Calculated properties

[r2SCAN] Y4Cu3In (Pmm2): DOS at EF = 0.70 per eV per atom, Sommerfeld parameter γ from the bare DOS at EF = 13.20 mJ/(mol K²)
[r2SCAN] Fe7GaAl4 (P-3m1): DOS at EF = 0.47 per eV per atom, Sommerfeld parameter γ from the bare DOS at EF = 13.3 mJ/(mol K²)
[r2SCAN] La4Mg3Fe (P4/mmm): DOS at EF = 0.82 per eV per atom, Sommerfeld parameter γ from the bare DOS at EF = 15.44 mJ/(mol K²)
[r2SCAN] Ba3Sr2Pt2 (C2/m): DOS at EF = 0.44 per eV per atom, Sommerfeld parameter γ from the bare DOS at EF = 7.28 mJ/(mol K²)
[r2SCAN] BaCu (Pnma): DOS at EF = 0.43 per eV per atom, Sommerfeld parameter γ from the bare DOS at EF = 2.02 mJ/(mol K²)
[r2SCAN] LaCo5 (Cmmm): DOS at EF = 0.70 per eV per atom, Sommerfeld parameter γ from the bare DOS at EF = 9.90 mJ/(mol K²)
[r²SCAN+rVV10] W2TeSeS2 (P3m1): DOS at EF = 0.05 per eV per atom, Sommerfeld parameter γ from the bare DOS at EF = 0.72 mJ/(mol K²)
[r2SCAN] La7Pd2Zn (P4/mbm): DOS at EF = 0.95 per eV per atom, Sommerfeld parameter γ from the bare DOS at EF = 22.4 mJ/(mol K²)
[r2SCAN] Y3NiN (Cmcm): DOS at EF = 0.61 per eV per atom, Sommerfeld parameter γ from the bare DOS at EF = 7.20 mJ/(mol K²)
[r2SCAN] YFeCoGe2 (I-4m2): DOS at EF = 0.31 per eV per atom, Sommerfeld parameter γ from the bare DOS at EF = 3.60 mJ/(mol K²)
[r²SCAN+rVV10] tricesium monoxide (Cs3O) (P63/mcm): DOS at EF = 0.29 per eV per atom, Sommerfeld parameter γ from the bare DOS at EF = 2.76 mJ/(mol K²)
[r2SCAN] SrCaAg (I4mm): DOS at EF = 0.67 per eV per atom, Sommerfeld parameter γ from the bare DOS at EF = 4.77 mJ/(mol K²)
[r²SCAN+rVV10] Ba4Se3 (R-3m): DOS at EF = 0.26 per eV per atom, Sommerfeld parameter γ from the bare DOS at EF = 4.34 mJ/(mol K²)
[r2SCAN] TiFePtZn (F-43m): DOS at EF = 0.32 per eV per atom, Sommerfeld parameter γ from the bare DOS at EF = 3.04 mJ/(mol K²)
[r2SCAN] Sr13Ca2 (P-1): DOS at EF = 0.40 per eV per atom, Sommerfeld parameter γ from the bare DOS at EF = 14.2 mJ/(mol K²)
[r2SCAN] Co2ZnSi (P4/mmm): DOS at EF = 0.29 per eV per atom, Sommerfeld parameter γ from the bare DOS at EF = 2.76 mJ/(mol K²)
[r²SCAN+rVV10] CsSeS2 (C2/c): DOS at EF = 0.19 per eV per atom, Sommerfeld parameter γ from the bare DOS at EF = 1.84 mJ/(mol K²)
[r2SCAN] Mn4As3 (C2/m): DOS at EF = 0.37 per eV per atom, Sommerfeld parameter γ from the bare DOS at EF = 6.09 mJ/(mol K²)
[r2SCAN] CePdP (P63/mmc): DOS at EF = 0.27 per eV per atom, Sommerfeld parameter γ from the bare DOS at EF = 1.89 mJ/(mol K²)
[r2SCAN] Y3RhSi3 (Pnma): DOS at EF = 0.35 per eV per atom, Sommerfeld parameter γ from the bare DOS at EF = 5.81 mJ/(mol K²)
[r2SCAN] NiRhPd6 (P4/mmm): DOS at EF = 0.97 per eV per atom, Sommerfeld parameter γ from the bare DOS at EF = 18.32 mJ/(mol K²)
[r2SCAN] Dy2Co7B3 (P6/mmm): DOS at EF = 0.38 per eV per atom, Sommerfeld parameter γ from the bare DOS at EF = 10.7 mJ/(mol K²)
[r2SCAN] ordered Ba0.5Sr1.5Zn (C2/m): DOS at EF = 0.69 per eV per atom, Sommerfeld parameter γ from the bare DOS at EF = 4.89 mJ/(mol K²)
[r2SCAN] Y5AgGa2 (I4/mcm): DOS at EF = 0.50 per eV per atom, Sommerfeld parameter γ from the bare DOS at EF = 9.44 mJ/(mol K²)
[PBEsol] GdScGe (I4/mmm): density of states at the Fermi energy in the majority spin channel = 0.47 per eV per atom, λep for majority-spin carriers = 0.50, electron–phonon transport coupling constant λtr for majority-spin carriers = 0.57, N(EF) for minority spin = 0.27 per eV per atom
[r2SCAN] Ba8Au4Zn (C2/m): DOS at EF = 0.77 per eV per atom, Sommerfeld parameter γ from the bare DOS at EF = 23.5 mJ/(mol K²)
[r²SCAN+rVV10] Sr8PdGa2 (C2/m): DOS at EF = 0.57 per eV per atom, Sommerfeld parameter γ from the bare DOS at EF = 14.7 mJ/(mol K²)
[r2SCAN] Ba4AuO (I41/a): DOS at EF = 0.47 per eV per atom, Sommerfeld parameter γ from the bare DOS at EF = 6.72 mJ/(mol K²)
[r²SCAN+rVV10] Sr2RhN (P4/mmm): DOS at EF = 0.46 per eV per atom, Sommerfeld parameter γ from the bare DOS at EF = 4.32 mJ/(mol K²)
[r²SCAN+rVV10] Sr4IrCl3 (P2/c): DOS at EF = 0.12 per eV per atom, Sommerfeld parameter γ from the bare DOS at EF = 2.24 mJ/(mol K²)
[r2SCAN] Ba2NiZn2 (R-3m): DOS at EF = 0.69 per eV per atom, Sommerfeld parameter γ from the bare DOS at EF = 8.05 mJ/(mol K²)
[r2SCAN] La3NiPd (C2/m): DOS at EF = 0.73 per eV per atom, Sommerfeld parameter γ from the bare DOS at EF = 8.60 mJ/(mol K²)